Relaxed structures from a DFT study of the reaction HCl* → Cl* + H* on Al/Ir-terminated IrAl(110) precovered with 7.8 Cl per nm²

They can include metastable forms and reference structures, such as a clean host or a free molecule. Learned potentials proposed many of the starting structures, and made any amorphous part.

A slab (Al32Cl8Ir32), relaxed in rev-vdW-DF2 with the first 32 atoms held:
72
Lattice="10.4141 0 0 -3.4714 9.8185 0 0 0 25" pbc="T T F"
Ir 0.868 1.227 6
Al 3.471 1.227 6
Ir 6.075 1.227 6
Al 8.678 1.227 6
Al 0 3.682 6
Ir 2.603 3.682 6
Al 5.207 3.682 6
Ir 7.81 3.682 6
Ir -0.868 6.136 6
Al 1.736 6.136 6
Ir 4.339 6.136 6
Al 6.943 6.136 6
Al -1.736 8.591 6
Ir 0.868 8.591 6
Al 3.471 8.591 6
Ir 6.075 8.591 6
Al 0 0 8.126
Ir 2.603 0 8.126
Al 5.207 0 8.126
Ir 7.81 0 8.126
Ir -0.868 2.455 8.126
Al 1.736 2.455 8.126
Ir 4.339 2.455 8.126
Al 6.943 2.455 8.126
Al -1.736 4.909 8.126
Ir 0.868 4.909 8.126
Al 3.471 4.909 8.126
Ir 6.075 4.909 8.126
Ir -2.603 7.364 8.126
Al 0 7.364 8.126
Ir 2.603 7.364 8.126
Al 5.207 7.364 8.126
Ir 0.859 1.221 10.217
Al 3.463 1.228 10.227
Ir 6.098 1.211 10.238
Al 0.004 3.669 10.242
Ir 2.604 3.681 10.203
Al 5.203 3.69 10.227
Ir 7.805 3.679 10.23
Ir -0.847 6.122 10.195
Al 1.75 6.136 10.241
Ir 4.342 6.147 10.217
Ir 0.869 8.597 10.23
Ir 6.088 8.582 10.246
Al 8.685 1.225 10.259
Al 6.957 6.131 10.251
Al -1.726 8.58 10.251
Al 3.476 8.586 10.259
Ir 4.224 2.536 12.185
Ir 6.161 4.821 12.234
Ir 0.82 4.943 12.23
Ir -0.755 9.767 12.233
Ir -0.716 2.372 12.255
Ir -2.426 7.239 12.256
Ir 2.734 7.247 12.255
Ir 4.371 9.796 12.296
Al 6.964 2.409 12.54
Al 5.266 7.325 12.512
Al -3.413 9.776 12.513
Al 1.785 9.811 12.535
Al 8.704 4.833 12.597
Al 0.08 7.366 12.599
Al 1.77 2.441 12.781
Al 3.498 4.882 12.789
Cl 5.294 1.783 14.302
Cl 6.901 8.007 14.301
Cl 8.752 3.293 14.419
Cl 1.547 7.835 14.417
Cl 1.989 0.807 14.487
Cl 1.712 4.314 14.488
Cl 5.114 5.216 14.491
Cl 4.38 9.791 14.68
